cesium gold germanide Cs3AuGe4 (Pmmn), -1.5% uniaxial deformation along [010] | LDA | effective mass of electrons 0.71 m0